DFT-PBEsol gives MnFeCoPd (I-4m2) (remark: not the ground state) a longitudinal speed of sound in a polycrystal of 5.609 km/s, a transverse speed of sound in a polycrystal of 3.107 km/s and an elastic Debye temperature of 454.7 K.
EAM (force field) predicts that Ta₃Ni (Pm3̄n, cubic) has a longitudinal speed of sound in a polycrystal of 3.554 km/s, a transverse speed of sound in a polycrystal of 1.608 km/s and an elastic Debye temperature of 211.8 K.
PET-OMat-S (machine-learned potential) gives elpasolite Cs₂NaScCl₆ a longitudinal speed of sound in a polycrystal of 3.305 km/s, a transverse speed of sound in a polycrystal of 1.891 km/s and an elastic Debye temperature of 200.5 K.
EAM (force field) predicts that AgCu₇ (Fm3̄m, cubic) has a longitudinal speed of sound in a polycrystal of 3.942 km/s, a transverse speed of sound in a polycrystal of 1.519 km/s and an elastic Debye temperature of 220.0 K.
SevenNet-l3i5 (machine-learned potential) predicts that cubic ZrPt₃ has a longitudinal speed of sound in a polycrystal of 4.286 km/s, a transverse speed of sound in a polycrystal of 1.982 km/s and an elastic Debye temperature of 260.1 K.